Calculated properties

CaZn3Al2 (P6/mmm)
functional: r²SCAN
cohesive energy of the solid: 2.50 eV per atom
N(E_F): 0.346 per eV per atom

Ir19Al16Si26 (C2)
functional: r²SCAN
bulk modulus B: 187 GPa

Mg5TeSe3S (P2_1)
functional: r²SCAN
r2SCAN high-frequency relative permittivity: 4.35

CaReO4 (I41/a)
functional: r²SCAN
largest local moment: 0.32 μ_B
magnetic polarization J: 0.00 T
min(E_non-FM) − E_FM: -8.9 meV per magnetic atom

Mo41C38 (Imm2)
functional: PBEsol
average volume per atom: 10.4 Å³ per atom

NaSr7Ti8N16 (P4mm)
functional: r²SCAN
average volume per atom: 14.4 Å³ per atom

CsSmS2 (P6_3/mmc)
functional: DD-r²SCANH
remark: 4f levels left out
smallest vertical gap relative to the band gap E_g, both from DD-r2SCANH: 0.52 eV

CsNaSe2 (Pmc2_1), (010) face
functional: band alignment in G0W0 (on r²SCAN's bands)
G₀W₀ ionisation potential (IP): 3.90 eV
G0W0 electron affinity of the most stable surface: 0.98 eV

Cs2ZnGeS4 (C2)
functional: r²SCAN
average volume per atom: 31.4 Å³ per atom

CsAlTe2 (C2/c)
functional: G0W0@r²SCAN, before the exciton
calculated QP gap E_g (G₀W₀, no e–h interaction): 3.58 eV

Sc3V6C8 (R-3)
functional: r²SCAN
calculated bandgap: 0.00 eV

Li2HfNb6O11 (P-3m1)
functional: r²SCAN0
calculated smallest direct gap: 2.41 eV
ρ: 6.43 g/cm³

La2Au2Ti3O10 (Cmce)
functional: HSE06
average volume per atom: 13.1 Å³ per atom

GaAl4N5 (Cmc2_1)
functional: HSE06
calculated smallest direct gap: 5.07 eV
calculated electronic band gap E_g with SOC included: 5.07 eV

AgSe (P6_3mc), (10-10) face
functional: r²SCAN
workfunction: 5.44 eV

Ba2Gd5Sb3Te4 (P3m1)
functional: r²SCAN
ρ: 6.80 g/cm³
E_hull (compound itself excluded from the hull): 59 meV/atom
cohesive energy of the solid: 4.53 eV per atom
N(E_F): 0.21 per eV per atom